First-principles data

## K3AgCrSeO8 in P3m1
r2SCAN results
remark: doubtful: it includes the strain energy of another functional's geometry
mixing enthalpy with respect to P-3m1 K3AgCr2O8 and P-3m1 K3AgSe2O8: 0.130 meV/atom